Calculated properties

Calculations on Hf5S9Se in P3m1 with PBE+D3(BJ) yield an energy of formation of -1.66 eV per atom.
With PBE, we obtain for Pb3ZrTi2O9 in Cmmm (remark: doubtful: it includes the strain energy of another functional's geometry) an energy of formation of -2.39 eV per atom.
As measured, FePO4 (heterosite, Pnma) has a formation enthalpy of -299.6 kcal/mol. Calculations on CrVO4-type iron phosphate with PBEsol yield an energy of formation of -1.85 eV per atom.
With PBEsol, we obtain for Au2CuCl3 in P-3m1 an energy of formation of 0.00 eV per atom.
Calculations on AlInNSb in Cm with PET-MAD-S 1.6 (machine-learned potential) yield an energy of formation of -0.26 eV per atom.
With PBE, we obtain for TaPbS2 in P63/mmc (remark: doubtful: it includes the strain energy of another functional's geometry) an energy of formation of -0.89 eV per atom.
Calculations on the potassium lanthanum hafnium oxide KLaHf2O6 in Pmm2 with PBE (remark: doubtful: it includes the strain energy of another functional's geometry) yield an energy of formation of -3.19 eV per atom.
Calculations on Ni5Cu3In4 in P3m1 with r2SCAN (remark: doubtful: it includes the strain energy of another functional's geometry) yield an energy of formation of -0.03 eV per atom.
With SevenNet-0 (machine-learned potential), we obtain for the gadolinium cerium oxide Gd3CeO4 in Amm2 an energy of formation of -2.75 eV per atom.
With r2SCAN, we obtain for the chromium indium nitride Cr3InN in Pm-3m an energy of formation of 0.08 eV per atom.
With SevenNet-l3i5 (machine-learned potential), we obtain for AlAs2CuGe in Pmmm an energy of formation of 0.19 eV per atom.
With PET-OMAD-S (machine-learned potential), we obtain for the zirconium hafnium silicide ZrHf3Si4 in Pmm2 an energy of formation of -0.56 eV per atom.
Calculations on ZnPbAl in P4mm with revTPSS (remark: doubtful: it includes the strain energy of another functional's geometry) yield an energy of formation of 0.27 eV per atom.
With PET-MAD-S 1.6 (machine-learned potential), we obtain for γ-platinum dibismuthide (remark: doubtful: it includes the strain energy of another functional's geometry) an energy of formation of -0.21 eV per atom.
Calculations on the hafnium zirconium nitride HfZrN2 in P-3m1 (P-3m1 configuration, 12% heteroatomic pairs) with revPBE yield an energy of formation of -1.77 eV per atom.
With LDA, we obtain for Ti2NiCu intermetallic in P21/m an energy of formation of -0.26 eV per atom.
As measured, AlCu (C2/m) has a formation enthalpy of -0.212 eV/atom (298 K). Calculations on AlCu intermetallic in P-1 with PBE yield an energy of formation of -0.22 eV per atom.
Calculations on the indium gallium aluminum antimonide InGa2AlSb4 in Cm with PET-MAD-S 1.6 (machine-learned potential) yield an energy of formation of -0.22 eV per atom.
With r2SCAN, we obtain for the calcium lead hafnium oxide CaPbHf2O6 in P4/mmm (remark: doubtful: it includes the strain energy of another functional's geometry) an energy of formation of -3.22 eV per atom.
With PET-MAD-S 1.6 (machine-learned potential), we obtain for Nb2S5 in Cmmm an energy of formation of -0.76 eV per atom.
With revTPSS, we obtain for the niobium titanium vanadium silicide NbTi2VSi4 in Pmmm (remark: doubtful: it includes the strain energy of another functional's geometry) an energy of formation of -0.52 eV per atom.
With PBE, we obtain for the strontium molybdenum tungsten oxide Sr2MoWO8 in I-4 an energy of formation of -2.62 eV per atom.
Calculations on La2ScAl3O9 in Cmmm with AM05 (remark: doubtful: it includes the strain energy of another functional's geometry) yield an energy of formation of -3.31 eV per atom.
With SevenNet-0+D3(BJ) (machine-learned potential), we obtain for LiAgF2 in Pmn21 (remark: doubtful: it relaxed to a cell whose proportions differ from the given one's by over 8%) an energy of formation of -1.91 eV per atom.
Calculations on BaMgO7Te2 in Ama2 with r2SCAN yield an energy of formation of -2.03 eV per atom.
With PBE+D3(BJ), we obtain for Al3As4In2P in Cm an energy of formation of -0.33 eV per atom.
Calculations on ThFe4Al8 intermetallic in I4/mmm with PBEsol yield an energy of formation of -0.41 eV per atom.
With PBEsol+D3(BJ), we obtain for Cd3Se3TeZn in P3m1 an energy of formation of -0.44 eV per atom.
Calculations on Na5LiS6 in Amm2 with r2SCAN (remark: doubtful: it includes the strain energy of another functional's geometry) yield an energy of formation of -1.01 eV per atom.
Calculations on LaNbO4 (lanthanum niobate) in P-4m2 with SevenNet-0 (machine-learned potential) yield an energy of formation of -2.80 eV per atom.
Calculations on O5SbTa in Cmcm with SevenNet-l3i5 (machine-learned potential) yield an energy of formation of -1.89 eV per atom.
Calculations on Ga8S3Se3Te2 in P3m1 with LDA yield an energy of formation of -0.54 eV per atom.